Calculated properties

r2SCAN+SOC predicts that the (11-20) surface of Y3AuZn2 [P-3m1] (10.0 Å film) has a work function φ of 3.5 eV.

HISS predicts that Ni3Ti-type TiPd3 has a density of states N(E) averaged over approximately E_F ± 0.4 eV of 0.237 states/eV per atom.

r2SCAN+D4 predicts that Al2B3P4As [R3m] has a theoretical E_g (direct) of 1.680 eV.

MACE-MPA-0 (machine-learned potential) gives a neutral Ni-on-Pt antisite defect (site 1 of 2) in FePt3Ni12 [I4/mmm] (32-atom cell, chemical potentials of the pure elements) a defect formation energy of 0.4 eV.

PBEsol gives a (001) film of Ca4LaSe5 (about 15 Å thick ({100} on the underlying cubic axes), with Mg for the outermost Ca) a mean distance to the closest neighbouring atom of 2.796 Å, a vertical height h between the lowest and highest atoms of 11.81 Å and a minimum distance d_min from a substitution site to any atom in the rest of the slab of 2.640 Å.

PBEsol gives the (101) surface of CsCuF3 [P4/mbm] (11.7 Å film) (remark: doubtful) a work function φ of 5.4 eV.

HSE06 gives a (10-10) slab of CsKNa2Te2 [P-3m1] (slab thickness = 9.3 Å) a theoretical E_g (direct) of 1.970 eV.

BLYP predicts that a (110) slab of CaLa4Zn5 [P4/mmm] (slab thickness = 10.4 Å) has a work function φ of 1.7 eV.

r2SCAN gives hcp Ru [P6_3/mmc] a unit cell dimension a of 2.702 Å and a lattice constant c of 4.265 Å. As measured, it has a = 2.7 Å (hex).

PBEsol predicts that La6As2SbBi2P [C2/m] has a mean atomic volume of 31 Å3/atom.

r2SCAN+D3(BJ) gives a nanosheet of PbCdBr2I2 [C2/m] (1 ML) a mean distance to the closest neighbouring atom of 2.925 Å, a vertical height h between the lowest and highest atoms of 3.590 Å, a unit cell dimension a of 4.304 Å and a b lattice parameter of 7.555 Å.

PET-OMAD-S (machine-learned potential) predicts that a (001) slab of Ta3Al2C [P4_132] (slab thickness = 8.8 Å) has a surface energy γ of 2.9 J/m².

HSE03 predicts that the (100) surface of CdZn4O5 [I-4] (7.3 Å film) has an ionization energy of 6.7 eV.

HSE06 predicts that Zr substituting for Hf in Hf2CrB6 [P-31m] (1 in 6) has a ΔE_sub of 0.0 eV.

PBEsol+DMFT gives MnCuSn2S6 [Pm] a long-time d-shell moment in the paramagnet (maximum over sites) of 4.185 Bohr magnetons and a largest instantaneous d-electron local moment of 4.272 Bohr magnetons.

r2SCAN+rVV10 gives the (100) surface of KNa2VO4 [I-42m] (8.6 Å film) a theoretical E_g (direct) of 3.847 eV.

BEEF-vdW predicts that Al incorporated on the Ni sublattice in Ti3Ni [Imm2] (20% Al doping) has a density of states N(E) averaged over approximately E_F ± 0.4 eV of 1.213 states/eV per atom.

vdW-DF-cx predicts that a (11-20) slab of Cd2Zn3S2Te3 [R3m] (slab thickness = 8.4 Å) has an electron affinity (EA) of 3.7 eV.

r2SCAN gives Cd2Hg4Zn6Te5Se7 [C2] a mean atomic volume of 28 Å3/atom.

HISS+SOC gives Rh2In2Sn [P4/mbm] a theoretical band gap of 0.0 eV.

HSE06 predicts that Se incorporated on the Ga sublattice in zinc-blende GaP (3.7% Se doping) has a highest spin magnetic moment among all atomic sites of 0.150 Bohr magnetons.

PBEsol predicts that Hf incorporated on the Ni sublattice in L12 PtNi3 (site fraction 1/24) (remark: doubtful) has a ΔE_sub of -2.0 eV.

PBEsol gives Mg3HfAu4 [P4/mmm] a softest optical mode frequency at q = 0 (negative if unstable) of 45.36 cm-1.

LDA gives Au incorporated on the Pd sublattice in NbRh2Pd [P4/mmm] (site fraction 1/8) a density of states N(E) averaged over approximately E_F ± 0.4 eV of 0.634 states/eV per atom.